{"formula": "RbNa₂Cu₃P₂", "sg": "R-3m", "xc": "GGA-PBEsol", "minimum optical phonon frequency ω_min at the Γ point (imaginary modes negative) [cm-1]": 91.38}
{"formula": "Mg₃InN₃", "sg": "P6₃/mmc", "xc": "PET-OMat-S (machine-learned potential)", "minimum optical phonon frequency ω_min at the Γ point (imaginary modes negative) [cm-1]": 40.05}